First-principles data

With RPBE, we obtain for Pt at the Σ3 (112)[1-10] symmetric tilt grain boundary in fcc Rh (one solute atom per 0.71 nm²) (remark: the same calculation in r2SCAN missed its lab check) a segregation energy at the most stable site, relative to a substitutional site in bulk Rh (negative = favorable segregation) of -0.10 eV.

With r²SCAN molecular dynamics, we obtain for the recoil ejection of Cu from the surface of initially bare Cu(111), then modified (added H: 1.5 per nm²) (kick along the outward normal to the Cu atom, which has 9 Cu-Cu and 1 Cu-H bonds to the surface and lies 0.96 Å below the highest atom, 0.66 nm² cell at 0 K, one trajectory after a recoil of 4.851 eV) a potential energy change at 145.99 fs of 4.21 eV and a potential energy change at 192.19 fs of 4.34 eV.

Calculations on a C atom (in a molecule with no bond to the surface; bonded to 2 H and 2 C; one of 5 alike) of intact adsorbed (1,5-cyclooctadiene)(ethylcyclopentadienyl)iridium on α-cristobalite SiO2(101) with 4.9 single silanols per nm² (coverage 0.61 per nm²) with HSE06 ΔSCF on r²SCAN+rVV10 geometries (remark: not checked against measurements) yield a core-level C 1s binding-energy shift (relative to C bonded to 2 H and 2 C in gaseous Ir(EtCp)(cod), a mean over 5 such atoms) of 0.03 eV.

Calculations on a Zn atom (bonded to 4 O; 2.53 Å from the defect) at interstitial H (charge -1; as a hydroxyl; nearest metals Zn at 2.5 Å, Zn at 2.5 Å, Zn at 3.3 Å, Zn at 3.4 Å and Zn at 3.6 Å) in amorphous Ga-Zn oxide (Ga:Zn = 1:5) with HSE06 on r²SCAN geometries (remark: such values missed their lab check; a learned potential made the glass; it may ionize in a larger cell; metals trap two of the electrons, and in HSE06 such forms are almost never as stable as charge +1) yield a zinc-67 quadrupolar coupling C_Q of -7.5 MHz.

With HSE06 on r²SCAN geometries, we obtain for an In atom (bonded to 5 O and 1 H; to 5 O without the defect; 1.89 Å from the defect) at an O vacancy with one H 3.2 Å away (charge -1; as H on metal; the missing O was bonded to 4 In; the metals nearest to the vacant site are In at 1.8 Å, In at 1.8 Å, In at 2.4 Å, In at 3.8 Å and In at 3.8 Å) in a-In-Ga-O (cation ratio In:Ga = 3:1) (remark: such values missed their lab check, which had only other elements; a learned potential made the glass; metals trap two of the electrons, and in HSE06 such forms are almost never as stable as charge +1) a ¹¹⁵In C_Q of -201 MHz.

Calculations on a Zn atom (bonded to 4 O; 3.63 Å from the defect) at interstitial H (charge -1; as H on metal; nearest metals Zn at 1.6 Å, Zn at 1.7 Å, Zn at 2.9 Å, Zn at 3.2 Å and Zn at 3.2 Å) in a-In-Zn-O (cation ratio In:Zn = 1:5) with HSE06 on r²SCAN geometries (remark: such values missed their lab check; a learned potential made the glass; usually not the lowest form at this charge; includes a lasting rearrangement of the glass; the sign means little, as η is near 1) yield a zinc-67 quadrupolar coupling C_Q of -14.0 MHz.

With DD-r²SCAN, we obtain for Ti on Hf's site next to interstitial H in monoclinic HfO2 (P21/c) (net spin 1 μB at charge -2 and 2 μB at charge -3) (remark: the pair isn't bound at some charges; such barriers missed their lab check, and real ones can be far lower) a ΔEb for electron capture, q = -2 (classical, from potential energy curves along the configuration coordinate) of 0.02 eV and a ΔEb for e⁻ capture (Marcus), initial charge state -2 of 0.02 eV.

With G0W0@ωB97X-D3(BJ)//ωB97X-D3(BJ), we obtain for gaseous Ta(NtBu)(NMe2) (name: (tert-butylimido)(dimethylamido)tantalum) (remark: not checked against measurements) a negative of the energy of occupied level 7 relative to vacuum, counted from the highest, degenerate levels grouped of 12.9 eV, a negative of the energy of occupied level 8 relative to vacuum, counted from the highest, degenerate levels grouped of 13.6 eV, a negative of the energy of occupied level 9 relative to vacuum, counted from the highest, degenerate levels grouped of 13.7 eV, a negative of the energy of occupied level 10 relative to vacuum, counted from the highest, degenerate levels grouped of 14.3 eV, a negative of the energy of occupied level 11 relative to vacuum, counted from the highest, degenerate levels grouped of 15.0 eV and a negative of the energy of occupied level 12 relative to vacuum, counted from the highest, degenerate levels grouped of 15.1 eV.

Calculations on the reaction Ru(C2H5)Cp(CO)* → Ru(C2H5)(CO)* + (Cp)* on Ru(10-15) with harmonic transition-state theory on RPBE//rev-vdW-DF2 (remark: an adsorbate's ring lies on the surface, and has nearly left its metal; the barrier may be too low, as DFT didn't follow the whole path; the barrier may be far too high, as the path may not begin at the reactant's lowest pose) yield a 200 °C forward rate constant, log10(k/s⁻¹) of 9.4, a 300 °C forward rate constant, log10(k/s⁻¹) of 10.0 and a 400 °C forward rate constant, log10(k/s⁻¹) of 10.4.

With r2SCAN, we obtain for V_Si near the polar-face nitrided SiO₂–4H-SiC interface (5.8 Å into the 4H-SiC from interface 1, the Si face, (0001), of 4H-SiC against nitrided SiO2, at a site bonded to 4 C) (remark: one site in one model; the same calculation in HSE06 missed its lab check) a trap energy ET − EV for the -1/-2 transition, with EV of 4H-SiC of 1.96 eV.

Calculations on polar orthorhombic (Pca21) Hf0.5Zr0.5O2 with Al on 12.5% of the cation sites and Mo on 6.25% of the cation sites (stress-free, one quasi-random Hf13Zr13Al4Mo2O64 cell, single domain, axis 1 the long one and 3 along the polarization as counted from fluorite) with r²SCAN+rVV10 (remark: not checked against measurements) yield a second-order elastic constant C44 of 68 GPa, a second-order elastic constant C55 of 44 GPa and a second-order elastic constant C66 of 88 GPa.

With HSE06 on r²SCAN geometries, we obtain for cubic BN (F-43m) doped with Sn on 6.25% of the B sites (5.3×10²¹ cm⁻³) (neutral dopants in a periodic supercell, undoped r2SCAN lattice parameters, without SOC) (remark: this method missed its lab check) a calculated change in Eg with doping (host-like valence edge to host-like conduction edge) of -0.471 eV.

With r²SCAN on HSE06 geometries, we obtain for Sc on Zr's site next to interstitial H in monoclinic ZrO2 (P21/c) (charge +1, spin 1/2, about C1 symmetry, nucleus: Sc with 7 O at 2.11 to 2.27 Å and 1 H at 2.28 Å, part of the defect, 2.27 Å from the atom with the most spin) (remark: transition-metal guests' couplings missed their lab check; a lower, rearranged state exists) a scandium-45 isotropic hyperfine constant of -11.8 MHz and an axial ⁴⁵Sc HFC parameter b (A∥ = A_iso + 2b) of -0.20 MHz.

With DD-PBE0 on HSE06 geometries, we obtain for the Nb_{Si} defect in 4H-silicon carbide (#186) (4H polytype, charge -1, spin 1, on the quasi-cubic site of Si, about C3v symmetry, nucleus: Nb with 5 C at 2.08 to 2.78 Å, part of the defect and with the most spin) (remark: not checked against measurements) a ⁹³Nb quadrupole coupling constant e²Qq/h of -24.9 MHz.

Calculations on a surface Co atom (bonded to H and 9 Co, and to Si of the adsorbate; 0.1 Å above the adsorbate-free surface's top heavy atom; one of 3 alike) beside reacted SiH3Cl (split into ClH2Si (on Co) and H (on Co)) on Co(0001) (clean surface) (surface concentration Γ = 1.19 nm⁻²) with r²SCAN ΔSCF on r²SCAN+rVV10 geometries (remark: its lab check passed, but had no case like this; its calibration, in a metal, may not carry over; other products may be lower; about the mean of a spin-split line) yield a Co 2p3/2 core-level binding energy (CLBE, Fermi-level reference, aligned to one measured peak) of 778.47 eV.

Calculations on an m-ZrO₂ (1̄11) slab in vacuum (P21/c, 6 cation layers) (with 2 H2O taken up on each face, doped with 1 La for Zr and 1 interstitial H per 44 Å² cell, dopants in the middle layers) with LDA on r²SCAN+rVV10 geometries (remark: not checked against measurements; sensitive to the arrangement of H) yield an absolute difference in vacuum-level step between the doped and undoped films of 0.33 eV.